DFT results

BePdF6 (R-3), (11-20) surface, 4.8 Å film; LDA (remark: doubtful: it includes the strain energy of another functional's geometry); surface energy per unit area 0.94 J m-2
(11-20) delta-WN surface, slab thickness = 14.4 Å; MACE-MPA-0 (machine-learned potential); surface energy per unit area 2.24 J m-2
ZrGeSb (P4/nmm), (101) surface, 13.8 Å film; GGA-PBEsol; surface energy per unit area 1.36 J m-2
(110) Sc2InN3 surface (#139), slab thickness = 9.2 Å; PET-OMat-S (machine-learned potential); surface energy per unit area 0.93 J m-2
(100) ordered Zr0.5Ti0.5Si surface (#31), slab thickness = 7.5 Å; GGA-PBE; surface energy per unit area 1.83 J m-2
Ta2O5 (Pmmn), (010) surface, 13.0 Å film; GGA-PBEsol; surface energy per unit area 0.77 J m-2
(110) Fe2PtNi surface (#47), slab thickness = 4.2 Å; GGA-PBE (remark: doubtful: it includes the strain energy of another functional's geometry); surface energy per unit area 2.06 J m-2
(001) PdSn4 surface (#68), slab thickness = 13.1 Å; r²SCAN (remark: doubtful: it includes the strain energy of another functional's geometry); surface energy per unit area 0.65 J m-2
(11-20) ordered Mg0.5Zn0.5S surface (#160), slab thickness = 5.8 Å; GGA-PBE (remark: doubtful: it includes the strain energy of another functional's geometry); surface energy per unit area 0.51 J m-2
(010) MgZn2O3 surface (#44), slab thickness = 14.5 Å; GGA-PBEsol; surface energy per unit area 1.07 J m-2
(110) cubic InP surface (#216), slab thickness = 8.3 Å; PET-OMat-S (machine-learned potential); surface energy per unit area 0.57 J m-2 [experimental value: surface energy = 0.86 J/m² (single crystal, (110) face, indentation bend fracture)]
(11-20) ordered TaAs0.5P0.5 surface (#187), slab thickness = 8.3 Å; r2SCAN+SOC (remark: doubtful: it includes the strain energy of another functional's geometry); surface energy per unit area 2.39 J m-2